With MACE-MPA-0 (machine-learned potential), we obtain for rhombohedral AgCSe3 (R-3c) (remark: doubtful: it relaxed to a cell whose proportions differ from the given one's by over 8%) an enthalpy of formation of 0.35 eV atom⁻¹.